DFT results

interstitial B at the coincidence interface of Al3Sc(111) with O-terminated α-quartz SiO2(0001) (one solute atom per 0.87 nm², matched at 3:4 surface cells, rotated by 30°, SiO2 strained by 1.7% and 1.7%) was studied in r2SCAN (remark: not checked against measurements; an idealized interface, with no sites tried inside the SiO2; the partner has distorted; depends on the coverage, as the displaced atoms near their own image; may depend strongly on the coverage; a lower structure may exist), where its E_seg at the most stable site, relative to a bulk Al3Sc interstitial site (negative = bound) equals -1.99 eV.